Computed values

Calculations on Ta2MoPt5 (Cmmm) with r²SCAN+rVV10+SOC yield a mean density of states in a window of roughly ±0.4 eV centred on EF of 0.558 states/eV per atom.

With DFT (r2SCAN), we obtain for the (11-20) surface of CaPdCuZn (R3m) (8.5 Å film) a work function φ of 3.85 eV.

Calculations on a (110) film of MnNi3Ga (about 8 Å thick (on the ordered crystal's own axes), with Au for the outermost Ni) with HISS yield a total magnetic moment per atom of 1.13 μ_B/atom.

With GW (G₀W₀@r²SCAN), we obtain for the (11-20) surface of ScBN2 (P3m1) (6.1 Å film) a calculated lowest direct band-gap energy E_dir of 2.353 eV.

Calculations on a (11-20) slab of Mg2Cd3STe4 (R3m) (8.9 Å thick layer) with HISS yield a calculated bandgap energy of 2.90 eV.

With DFT (r2SCAN), we obtain for neutral Cu at an interstitial site in Na3Ca2TaO6 (Fddd) (24-atom simulation cell, with respect to the elemental phases) a formation energy of 5.20 eV.

Calculations on Zr2Ti2BiSb (I4mm) with PET-MAD-S 1.6 (machine-learned potential) yield a formation energy of -0.53 eV per atom.

Calculations on a (110) slab of orthorhombic palladium monogermanide (7.6 Å thick layer) with DFT (r2SCAN) yield a work function φ of 4.50 eV.

With hybrid DFT (HSE06), we obtain for Ni substituting for Co in MgLaCoAl2 (P4/mmm) (site fraction 1/8) a substitutional energy of -0.58 eV.

Calculations on a (100) slab of SrIr2Si2 (P4/nmm) (6.2 Å thick layer) with BLYP yield a calculated bandgap energy of 0.00 eV.

Calculations on a two-dimensional (2D) nanosheet of Mo2Se3Te (Pm) (3 monolayers) with rVV10 yield a mean density of states in a window of roughly ±0.2 eV centred on EF of 0.243 states/eV per atom.

Calculations on a (0001) slab of Ti3Pd4In2 (P-3m1) (8.5 Å thick layer) with DFT (r2SCAN) yield a mean distance to the closest neighbouring atom of 2.650 Å, a distance between the top and bottom atomic planes of the slab of 6.713 Å and a minimum nearest-neighbour distance of 2.587 Å.